First-principles data

1. Ba2F2Fe2OSe2 (I4/mmm): r2SCAN shifted to the HSE06 gap lowest photon energy with direct absorption coefficient α_dir ≥ 1 μm⁻¹ 3.32 eV, calculated onset–gap separation (E_onset − E_gap) 0.23 eV, lowest photon energy with direct absorption coefficient α_dir ≥ 10 μm⁻¹ 3.38 eV, direct optical absorption coefficient α at λ = 589 nm 0.00 per μm, maximum theoretical PV efficiency for a 0.5-micrometer-thick absorber (direct absorption only) 1.8 %
2. β-Rb2CO3 (Pnma): r2SCAN shifted to the HSE06 gap lowest photon energy with direct absorption coefficient α_dir ≥ 1 μm⁻¹ 6.59 eV, calculated onset–gap separation (E_onset − E_gap) 1.56 eV, lowest photon energy with direct absorption coefficient α_dir ≥ 10 μm⁻¹ 7.80 eV, direct optical absorption coefficient α at λ = 589 nm 0.00 per μm, maximum theoretical PV efficiency for a 0.5-micrometer-thick absorber (direct absorption only) 0.0 %